1. In-substituted rutile TiO2 with interstitial hydrogen (16-f.u. supercell, 1 In_Ti, 1 H_i), stress-free P1 cell, most stable atomic arrangement found, axes from the ideal rutile unit cell (a ≤ b): LDA (remark: not checked against measurements; the rutile cell can't hold a distortion that may lower it; undoped rutile TiO2 comes out much too soft; includes local shifts around the defects) mean polar displacement of Ti along a 0.016 Å, mean polar displacement of Ti along b 0.009 Å, mean polar displacement of Ti along c 0.012 Å
2. CaTiO3 (perovskite, 8 f.u. cell, 1 Zn in place of Ca), stress-free, space group Pm, pseudocubic axes a ≤ b ≤ c: PBEsol (remark: not checked against measurements; the perovskite cell's tilts and polarity may come from its cation order; includes local shifts around the defects) mean polar displacement of Ti along a 0.047 Å, mean polar displacement of Ti along b 0.000 Å, mean polar displacement of Ti along c 0.127 Å
3. rutile TiO2 with 1 La for Ti and 1 Cl for O in 16 formula units, lowest arrangement found, stress-free, space group P1, the ideal rutile cell's axes a ≤ b: LDA (remark: not checked against measurements; the rutile cell can't hold a distortion that may lower it; functionals disagree on whether it's polar; undoped rutile TiO2 comes out much too soft; includes local shifts around the defects) mean polar displacement of Ti along a 0.092 Å, mean polar displacement of Ti along b 0.080 Å, mean polar displacement of Ti along c 0.008 Å
4. anatase TiO2 with 1 Gd for Ti and 1 F for O in 16 formula units, lowest arrangement found, stress-free, space group Pm, the ideal anatase cell's axes a ≤ b: PBEsol (remark: not checked against measurements; functionals give different space groups; includes local shifts around the defects) mean polar displacement of Ti along a 0.000 Å, mean polar displacement of Ti along b 0.010 Å, mean polar displacement of Ti along c 0.022 Å
5. Ruddlesden-Popper phase Ba4Ti3O10, (001) film at 0% in-plane biaxial strain, SG Fmm2, lattice vectors along the undistorted RP cell, a ≤ b: r2SCAN+rVV10 (remark: not checked against measurements) mean polar displacement of Ti along a 0.101 Å, mean polar displacement of Ti along b 0.101 Å, mean polar displacement of Ti along c 0.000 Å
6. perovskite BaTiO3 with 2 Na substituting for Ba and 1 O vacancy per 8 formula units, most stable of the arrangements considered, mechanically free, symmetry Pm, pseudocubic a, b, c from shortest to longest: LDA (remark: not checked against measurements; includes local shifts around the defects) mean polar displacement of Ti along a 0.000 Å, mean polar displacement of Ti along b 0.053 Å, mean polar displacement of Ti along c 0.122 Å
7. SrTiO3–BaZrO3 perovskite superlattice with (111) orientation, alternating 1 and 1 cation layers, stress-free, space group P1, pseudocubic axes with a ≤ b ≤ c: PBEsol (remark: not checked against measurements; its symmetry isn't settled; omits the quantum motion that keeps real SrTiO3 non-polar) mean polar displacement of Ti along a 0.000 Å, mean polar displacement of Ti along b 0.003 Å, mean polar displacement of Ti along c 0.000 Å, ionic polarization from formal charges 0.5 μC/cm²
8. anatase-phase TiO2 with 2 Y substituted for Ti and 1 O atom removed in a cell of 24 formula units, minimum-energy configuration among those sampled, fully optimized, Pm symmetry, axes as in undistorted anatase, ordered a ≤ b: LDA (remark: not checked against measurements; includes local shifts around the defects) mean polar displacement of Ti along a 0.000 Å, mean polar displacement of Ti along b 0.003 Å, mean polar displacement of Ti along c 0.005 Å, ionic polarization from formal charges 0.5 μC/cm²
9. BaTiO3–BaSnO3 perovskite superlattice with (111) orientation, alternating 3 and 1 cation layers, stress-free, space group C2, pseudocubic axes with a ≤ b ≤ c: r2SCAN+rVV10 (remark: not checked against measurements; functionals disagree on whether it's polar) mean polar displacement of Ti along a 0.000 Å, mean polar displacement of Ti along b 0.068 Å, mean polar displacement of Ti along c 0.068 Å
10. perovskite BaTiO3 with 1 Al for Ti and 1 Nb for Ti in 8 formula units, lowest arrangement found, stress-free, space group Cm, pseudocubic axes a ≤ b ≤ c: PBEsol (remark: not checked against measurements; includes local shifts around the defects) mean polar displacement of Ti along a 0.061 Å, mean polar displacement of Ti along b 0.061 Å, mean polar displacement of Ti along c 0.097 Å
11. Sc/F co-doped BaTiO3 perovskite (1 Sc replacing Ti and 1 F replacing O per 8 f.u.), lowest-energy config. found, stress = 0, SG Cm, pseudocubic a ≤ b ≤ c: LDA (remark: not checked against measurements; includes local shifts around the defects) mean polar displacement of Ti along a 0.060 Å, mean polar displacement of Ti along b 0.060 Å, mean polar displacement of Ti along c 0.124 Å